Calculated properties

Cs4Au2AsP (Amm2), -1.6% strain applied along the [100] axis / GLLB-SC / calculated band gap 2.19 eV
SrCaO2 (strontium calcium oxide) (P-3m1) / r²SCAN+rVV10 / calculated band gap 3.49 eV
Ru3Mo4 (I4/mmm), on the lattice of W3Mo4 / r2SCAN meta-GGA / calculated band gap 0.00 eV
Sn8GaN4 (I4/m) / r2SCAN meta-GGA / calculated band gap 0.00 eV